crystal & system & functional & remark & result \\
\hline
monoclinic HfO$_2$(001) slab confined between the (001) faces of two Ti$_3$AlC electrodes & Al atom (bonded to 1 O at 1.86 Å and 7 Ti at 2.79 to 3.07 Å; bonded to the added O; in the electrode's outer plane) at interstitial O (1.9 Å into the monoclinic HfO2(001) from the electrode's outer plane) in a stack & r²SCAN ΔSCF & atoms' shifts narrowly missed their lab check; one small model of the interface; the stack's own moments are left out & Al 2p CEBE (zero at E$_F$, scale calibrated to one measured line) 72.87 eV \\
monoclinic HfO2(001) on amorphous SiO2 & added Al atom (bonded to 5 O at 1.77 to 2.00 Å; 1.0 Å into the monoclinic HfO2 from the interface) at an O vacancy with 2 Al in place of 2 Hf beside it (charge +2; 1.2 Å into the monoclinic HfO2 from the interface) in a stack & PBEsol ΔSCF on HSE06 geometries & atoms' shifts narrowly missed their lab check; one small model of the interface; atoms move off their sites & core-level Al 2p binding energy (from the valence band maximum of monoclinic HfO2, calibrated to one measured line) 73.73 eV \\